Computed values

We ran PET-OMat-S+D3(BJ) (machine-learned potential) on 3R-molybdenum diselenide (+2% uniaxial strain along [0001]) and found that its atomic volume is 20.0 Å³ per atom.
When LuC$_2$ (lutetium dicarbide) in C2/m is calculated with DFT (PBEsol), the atomic volume is 11.9 Å³ per atom.
We ran DFT (r2SCAN) on TaWSe$_5$ in C2/c and found that its atomic volume is 24.9 Å³ per atom.
We ran DFT (PBEsol) on NiCuAl$_2$ in Imm2 and found that its atomic volume is 12.7 Å³ per atom.
When CuC2N3 in Pnma (-1% biaxial strain in the (001) plane) is calculated with DFT (PBEsol), the atomic volume is 13.8 Å³ per atom.
We ran HISS on Ti$_2$Fe$_2$Ir$_2$SnAl in P-4m2 (-1% uniaxial strain along [110]) (remark: doubtful: the cells may be in different spin or electronic states, so their differences needn't come from the stated change) and found that its atomic volume is 14.0 Å³ per atom.
When TiTaIrRu$_5$ in Pmm2 is calculated with DFT (r2SCAN), the atomic volume is 14.3 Å³ per atom.
We ran hybrid DFT (HSE06) on Cd$_4$HgZnTe$_6$ in P3m1 (+2% uniaxial strain along [0001]) and found that its atomic volume is 34.6 Å³ per atom.
We ran WC on HfZrO4 in Cmmm and found that its atomic volume is 12.6 Å³ per atom.
When PdV$_2$Se$_6$ in C2/m is calculated with rev-vdW-DF2, the atomic volume is 19.7 Å³ per atom.
We ran DFT (PBEsol) on Ga$_2$AlB$_2$As$_5$ in Cm and found that its atomic volume is 18.8 Å³ per atom.
We ran DFT (PBEsol) on NpH3 in P-3m1 (+2.4% biaxial strain in the (0001) plane) and found that its atomic volume is 9.6 Å³ per atom.